Simulation summary

When AgNaSn2Cl6 (R3, no. 146) is calculated with DFT (PBEsol), the me* is 0.94 m_e. When BaMgTe2 (R-3m) is calculated with MGGAC, the me* is 0.41 m_e. We ran r2SCAN meta-GGA on RbNaSc2S4 (P-6m2, no. 187) and found that its me* is 0.71 m_e. We ran DFT-LDA on ScGe2TaO6 (Amm2) and found that its me* is 0.54 m_e. When BaSr3Ge2Se8 (Pm) is calculated with r2SCAN meta-GGA (remark: doubtful), the me* is 0.39 m_e. When BeZnGeSiAs4 (I-4, no. 82) is calculated with DFT-LDA, the me* is 0.31 m_e. When CdSbP (C2) is calculated with DFT (PBEsol) (remark: doubtful: the gap is so narrow that the bands may be inverted), the me* is 0.09 m_e. We ran GAM on PdTeBr2 (P21/m, no. 11) and found that its me* is 0.49 m_e. When Sr2SiO4 (P21/m, no. 11) is calculated with r2SCAN meta-GGA, the me* is 0.46 m_e. When SnSi5C6 (Pmm2, no. 25) is calculated with GLLB-SC, the me* is 0.30 m_e. When AlAsSiSe (P3m1, no. 156) is calculated with SCAN+rVV10, the me* is 0.48 m_e. We ran TASK on InMgF3 (Pm-3m, no. 221) and found that its me* is 0.45 m_e. We ran DFT-LDA on Ga2Al4P5As (P3m1) and found that its me* is 0.33 m_e. When Cu2CdGeS2Se2 (Fmm2, no. 42) is calculated with SCAN+rVV10, the me* is 0.08 m_e. When Hf3Te2SeH3I3 (Cm, no. 8) is calculated with TASK (remark: doubtful), the me* is 0.82 m_e. When K2YSbTe4 (P2/m, no. 10) is calculated with r2SCAN meta-GGA (remark: doubtful), the me* is 0.23 m_e.